DFT results

gaseous RuO3 was studied in PBE0-D3(BJ), where its dipole moment equals 0.00 D, its HOMO eigenvalue equals -8.79 eV, its calculated HOMO–LUMO gap equals 3.82 eV, its zero-point vibrational energy equals 22.3 kJ mol⁻¹, its standard absolute molar entropy, 298 K equals 286 J/(mol K) and its wavenumber of the strongest IR-active mode in the harmonic approximation equals 992 cm⁻¹.
gaseous [SrF2]2 was studied in PBE0-D3(BJ), where its dipole moment equals 11.30 D, its HOMO eigenvalue equals -7.93 eV, its calculated HOMO–LUMO gap equals 6.20 eV, its zero-point vibrational energy equals 17.7 kJ mol⁻¹, its standard absolute molar entropy, 298 K equals 393 J/(mol K) and its wavenumber of the strongest IR-active mode in the harmonic approximation equals 371 cm⁻¹.
Within ωB97M-V without VV10//ωB97X-D3(BJ), gaseous InMe(acac) (name: (acetylacetonato)(methyl)indium) is found to have a dipole moment of 2.12 D.
an isolated system of one neutral ruthenium atom and one neutral silver atom (lowest state found, positive when the dipole vector (− to +) points toward Ag) was studied in scalar-relativistic r2SCAN, where its electric dipole moment at an internuclear distance of 0.35 Å equals -0.95 D, its electric dipole moment at an internuclear distance of 0.4 Å equals -1.30 D, its electric dipole moment at an internuclear distance of 0.45 Å equals -1.81 D, its electric dipole moment at an internuclear distance of 0.5 Å equals -2.02 D, its electric dipole moment at an internuclear distance of 0.6 Å equals -2.39 D and its electric dipole moment at an internuclear distance of 0.7 Å equals -1.04 D.